Simulation summary

## monoclinic HfO2, gold interstitial defect
DD-RSH-CAM results
remark: a lower state may be missing; spin-orbit coupling matters here, and is left out; the carriers may be the host's own; less sure for a partly filled d or f shell; a charge may not be stable; this method missed its lab check
E(3+/2+) - E_VBM: 2.72 eV
E_CBM - E(3+/2+): 4.06 eV
E(2+/1+) - E_VBM: 2.80 eV
E_CBM - E(2+/1+): 3.98 eV

## an adatom of P on free-standing monolayer 2H-WS2
HSE results
remark: the same atoms are lower as another defect; such values missed their lab check
E(1+/0) - E_VBM: 0.48 eV
E_CBM - E(1+/0): 1.88 eV
(+1/0) charge transition level relative to the vacuum level: -5.63 eV
E(0/1-) - E_VBM: 2.08 eV
E_CBM - E(0/1-): 0.29 eV
(0/-1) charge transition level relative to the vacuum level: -4.04 eV